Computed values

r2SCAN predicts that PdNiO₂ [R-3m, no. 166] (+0.5% biaxial strain in the (0001) plane) has a minimum optical phonon frequency ω_min at the Γ point (imaginary modes negative) of 146.6 cm^-1.